DFT results

Formula; Space group; System; Theory; Result
tetragonal As2 Au1 In3 Te2; P-4m2; +2.25% shear strain between [110] and [001]; r2SCAN; "energy relative to the unstrained structure 1.340 meV/atom; shear component of the stress tensor 0.622 GPa"
Li3N; Pm-3m; +1.5% uniaxial strain along [001]; LDA; "energy relative to the unstrained structure 1.167 meV/atom; σ_uniaxial (tensile > 0) 1.703 GPa"